G₀W₀@r2SCAN gives Na2Sr4(O2)5 (P21/c) (gap: G0W0) a calculated least direct gap by G0W0, before the exciton of 6.16 eV.